C4Si3Sn (P-43m), neutral silicon on the carbon site, 64-atom supercell, referenced to the pure elements / r²SCAN+D3(BJ) / defect formation energy: 3.34 eV
SiGe5N8 (Cc), neutral Ge vacancy (site 3 of 5), 28-atom cell, from the pure elements / PBE+D2 (remark: doubtful: it includes the strain energy of another functional's geometry) / defect formation energy: 9.13 eV
GeSi2C3 (P3m1), neutral C vacancy (next to 1 Ge and 3 Si), 24-atom cell, from the pure elements / PBE / defect formation energy: 3.54 eV
AlGaInN3 (P3m1), neutral aluminum monovacancy (site 2 of 2), 36-atom supercell, referenced to the pure elements / PET-OMat-S (machine-learned potential) / defect formation energy: 7.91 eV
LaO8Si2Ta (I-4m2), neutral silicon monovacancy (site 2 of 2), 48-atom supercell, referenced to the pure elements / PBEsol / defect formation energy: 8.43 eV
Al8As5P3 (Cm), neutral arsenic monovacancy (site 1 of 5), 32-atom supercell, referenced to the pure elements / PBE+D4 (remark: doubtful: it includes the strain energy of another functional's geometry) / defect formation energy: 4.12 eV
C3NbTa2 (P-3m1), neutral carbon monovacancy (next to 6 Ta), 24-atom supercell, referenced to the pure elements / SevenNet-0 (machine-learned potential) / defect formation energy: 0.69 eV
Ge7Si (R3m), neutral germanium monovacancy (site 4 of 7), Ge-rich case, periodic cell with 32 atoms / optB88-vdW (remark: doubtful: it includes the strain energy of another functional's geometry) / defect formation energy: 1.57 eV